1. GaN, In–Mg complex (In_Ga–Mg_Ga), charge -1, atom: In with 4 N at 2.08 to 2.13 Å, part of the defect: r2SCAN ΔSCF (remark: such values missed their lab check, which had only other elements) core-level In 3d binding-energy shift (relative to In on Ga's site at charge 0) -0.48 eV, initial-state part of the In 3d shift (relative to In on Ga's site at charge 0) -0.48 eV, final-state (screening) part of the In 3d shift (relative to In on Ga's site at charge 0) 0.00 eV
2. amorphous In-Ga-O with In:Ga = 1:5, O atom (bonded to 3 Ga; 3.41 Å from the defect) at an O vacancy (charge +2; the missing O was bonded to 1 In and 2 Ga; nearest metals Ga at 2.1 Å, Ga at 2.4 Å, In at 2.5 Å, Ga at 3.6 Å and Ga at 3.6 Å): r2SCAN (remark: such values missed their lab check; a learned potential made the glass; includes a lasting rearrangement of the glass) quadrupole coupling C_Q of ¹⁷O 5.52 MHz, field-gradient asymmetry η 0.29
3. monoclinic HfO2 (space group P21/c), C on O's site next to Nb on Hf's site, charge -2, spin 1/2, on the O site with 4 Hf at a mean 2.20 Å, about C1 symmetry: r2SCAN on HSE06 geometries net spin on all the C atoms 0.00 electrons, net spin on all the Hf atoms 0.10 electrons, net spin on all the Nb atoms 0.71 electrons, net spin on all the O atoms 0.19 electrons
4. non-crystalline In–Ga–Zn oxide with [In]:[Ga]:[Zn] = 1:4:1, O atom (bonded to 3 Ga; 2.89 Å from the defect) at interstitial H (charge -1; as a hydroxyl; nearest metals Zn at 2.4 Å, Ga at 2.4 Å, Ga at 2.4 Å, Ga at 2.5 Å and Ga at 2.7 Å): HSE06 on r2SCAN geometries (remark: such values missed their lab check; a learned potential made the glass; metals trap two of the electrons, and in HSE06 such forms are almost never as stable as charge +1; includes a lasting rearrangement of the glass) quadrupole coupling C_Q of ¹⁷O 5.59 MHz
5. α-quartz SiO2(10-10) with 7.6 vicinal silanols per nm², after adsorbing 3.1 HF per nm², reaction HF(g) → HF(surface, split or whole), cell area 1.31 nm²: RPBE//r2SCAN+rVV10 (remark: not checked against measurements) mean reaction energy (from zero up to this coverage) -0.49 eV, mean reaction energy (from 1.5 per nm² up to this coverage) -0.59 eV
6. InCl₃ adsorbate on a bare m-ZrO₂(1̄11) slab, non-dissociative adsorption, θ = 0.75 nm⁻²: r2SCAN+rVV10 deformation energy of the surface 1.06 eV, deformation energy of the adsorbate 0.98 eV, interaction energy of the deformed adsorbate and surface -5.02 eV, nonlocal dispersion term of the adsorption energy -0.49 eV, zero-point energy change on adsorption 0.03 eV, highest harmonic wavenumber of the adsorbate 370 cm-1
7. AlN(10-10), with one NH2 on each top Al and one H on each top N, etch step *Al + *NH2 + HF(g) + NH3(g) → *Al-F + NH3(g) + NH3(g) (HF turning NH2 into NH3, with NH3 as the proton's relay), 0.93 nm² cell: HSE06-D3(BJ)//r2SCAN+rVV10 (remark: not checked against measurements; includes a rearrangement after desorption) desorption energy of both gaseous products 0.01 eV
8. thermal ALD of HfSi on Si-terminated HfSi(210) (axes b < c < a) from HfF₄, then SiHCl₃, then H₂, doses: 10 Pa for 2 s then 100 Pa for 10 s then 100 Pa for 10 s, with 5 s purges: a mean-field microkinetic model on r2SCAN+rVV10//rev-vdW-DF2 (worse than guessing on published processes) (remark: this model missed its lab check; some by-products' volatility is assumed; no growth of HfSi; that may be false, as this functional puts deposition too far uphill) net Hf growth per cycle (100 °C) 0.00 atoms/nm², net Si growth per cycle (100 °C) 0.00 atoms/nm²
9. TaN (space group P6̄2m, #189), bromine trapped by the nitrogen vacancy: PBEsol on rescaled r2SCAN geometries (remark: not checked against measurements; the small cell strains the interstitial, raising its energy) log10 of the vacancies per host atom needed to trap half of the Br (100 °C) -46.7, log10 of the vacancies per host atom needed to trap half of the Br (400 °C) -25.9, log10 of the vacancies per host atom needed to trap half of the Br (800 °C) -16.2
10. SrTiO₃ with an amorphous structure, reaction Sr-O + H2 → Sr-H + H-O of one molecule with one Sr-O bond, one representative site: d(Sr–O) = 2.59 Å, attacked Sr neighbors 7 O, leaving O neighbors 1 Ti + 3 Sr, ∠Sr–O–X = 89°, 97°, 110° from this bond: transition-state theory on r2SCAN+rVV10 (remark: not checked against measurements; a learned potential made the glass; other bonds change too; reducing the cations instead may be far more favourable; the attacked bond doesn't fully break; no tunnelling or back reaction) log10 of the prefactor in s⁻¹ (including the zero-point term, 25 °C) 14.1, log10 of the prefactor in s⁻¹ (including the zero-point term, 400 °C) 13.2, log10 of the prefactor in s⁻¹ (including the zero-point term, 900 °C) 12.9
11. α-Al₂O₃, substitutional F on the O site, total spin moment of 1 μB in the 0 charge state and 0 μB in the -1 charge state: r2SCAN + one-dimensional multiphonon theory with HSE06 coupling (remark: one charge is never the lowest (negative U); it has rearranged away from the named sites; one vibration describes it poorly; from an extrapolated curve; such values missed their lab check badly, and real capture can be far faster) direct multiphonon capture cross-section at 300 K (electron capture at charge 0) 5.6e-19 cm²
12. W2C (space group P-31m), Ga on C's site, the lowest of the inequivalent sites, rich limits set by the pure elements or spontaneous vacancies, ignoring other compounds: RPBE on r2SCAN geometries (remark: not checked against measurements) solution energy (W-rich, Ga from bulk Ga) 4.70 eV, solution energy (C-rich, Ga from bulk Ga) 4.80 eV
13. bare Ni(111) substrate, ordered monolayer of the amine C10H6F17N (R-NH2 → RNH2*, R = 1H,1H,2H,2H-perfluorodecyl), Γ = 2.75 molecules nm⁻², 1/cell: optB88-vdW on rev-vdW-DF2 geometries (remark: not checked against measurements; uncertain by about 0.2 μB) change in the ferromagnetic slab's spin moment on coating -0.4 μB per molecule
14. ordered Hf₀.₅Zr₀.₅O₂ (space group Pc, #7), Hf monovacancy, total spin moment of 1 μB in the -1 charge state and 0 μB in the -2 charge state: DD-r2SCAN (remark: such values missed their lab check) emission width at 0 K (electron capture at charge -1) 0.63 eV
15. amorphous GeSe2, one Xe atom, at one cell's bottleneck, in a ring of 10 Ge and 10 Se atoms, centred 2.48 Å from the nearest atom of the undisturbed glass, closest contact Xe to Se 3.20 Å, at the transition state: r2SCAN+rVV10 (remark: a learned potential made the glass; the top is approximate, as no saddle converged) harmonic wavenumber of the guest with the glass held still (highest mode) 90 cm-1, harmonic wavenumber of the guest with the glass held still (2nd highest mode) 70 cm-1
16. Cu (space group Fm3̄m, #225), Ag_Cu-B_i pair, 108-site supercell, pair separation 2.93 Å, 3 common host neighbors, B coordinated by 6 Cu: RPBE on rescaled r2SCAN geometries (remark: not checked against measurements; the lone B has another site of nearly the same energy) binding energy (positive if they attract) 0.080 eV
17. Al (space group Fm3̄m, #225), vacancy-trapped helium, p(He) = 1 bar, vacancies in thermal equilibrium, compound formation neglected: PBEsol on rescaled r2SCAN geometries (remark: not checked against measurements) log10 of the solubility in He atoms per host atom (100 °C) -29.4, log10 of the solubility in He atoms per host atom (400 °C) -18.9, log10 of the solubility in He atoms per host atom (800 °C) -14.0
18. thermal ALD of molybdenum films on Mo(110) from MoO₂Br₂, with CH₃CH₂OH as the second reactant, doses: 10 Pa for 2 s then 100 Pa for 10 s, with 5 s purges: a mean-field microkinetic model on r2SCAN+rVV10//rev-vdW-DF2 (worse than guessing on published processes) (remark: this model missed its lab check; saturation is unsure, as dense layers rebuild the surface; no growth of Mo, with solid MoO2 favoured; that may be false, as this functional puts deposition too far uphill) net Mo growth per cycle (300 °C) 0.00 atoms/nm²
19. antipolar orthorhombic (Pbca) Hf₀.₅Zr₀.₅O₂ doped with 3.12 cat.% Sr, charge-compensated by oxygen vacancies on 1.56% of the O sites, lattice-matched to the polar phase's (001) plane under +2% biaxial strain, own minimum-energy orientation, cation disorder from a single Zr₁₆Hf₁₅SrO₆₃ SQS: r2SCAN (remark: not checked against measurements) energy relative to the polar Pca21 film -23.8 meV per formula unit
20. clean CoSi₂(111) surface with Si–Co–Si trilayer termination, Cl atom (bonded to Ta; Cl-Ta 2.28 Å; one of 2 alike) of intact adsorbed TaCl5, θ = 0.91 nm⁻²: RPBE ΔSCF on r2SCAN+rVV10 geometries (remark: not checked against measurements; at best metastable, as a reacted form is lower) core-level Cl 2p3/2 binding-energy shift (relative to Cl bonded to Ta in gaseous TaCl5, a mean over 5 such atoms, after adding the adsorbate-free surface's work function) -2.32 eV
21. near-interface O vacancy with 2 N substituted for 2 O beside it, for amorphous SiO₂ on amorphous InGaZnO₄, 0.7 Å deep in a-InGaZnO₄, measured from interface 2: HSE06 (remark: one site in one model; its depth differs with its charge; this method missed its lab check) isotropic N-14 hyperfine coupling of the atom with the most spin (charge state +2) 32.3 MHz
22. dissociation of adsorbed SiHCl₃ into SiHCl₂* and Cl* on Si-terminated MoSi₂(112) (tetragonal phase) bearing 1.8 C₆H₆ per nm², A = 1.65 nm²: RPBE//rev-vdW-DF2 (remark: an adsorbed state may be short-lived; a lower path may have been missed; the saddle is mainly another motion than the bond's breaking) reverse activation barrier from the separately adsorbed products 1.47 eV
23. monolayer H-MoTe2 on a polar monolayer of CuBiP2S6, √3×√3 on 1×1 cells, rotated by 30°, the polar layer strained to fit, as the polar layer's dipole switches from away from H-MoTe2 to toward it: optB86b-vdW (remark: not checked against measurements) change in the electrostatic potential step (vacuum above minus below) 0.567 V, change in the valence band offset (H-MoTe2's edge minus the polar layer's) -0.273 eV, change in the conduction band offset (H-MoTe2's edge minus the polar layer's) -0.267 eV, change in the mean electrostatic potential at H-MoTe2's atoms relative to the polar layer's 0.309 V
24. monoclinic (P21/c) Hf0.25Zr0.75O2 with Si on 6.25% of the cation sites, stress-free, one quasi-random Zr23Hf7Si2O64 cell: LDA mean static permittivity (at fixed strain) 18.1, lowest principal static permittivity (at fixed strain) 15.7, middle principal static permittivity (at fixed strain) 18.4, highest principal static permittivity (at fixed strain) 20.3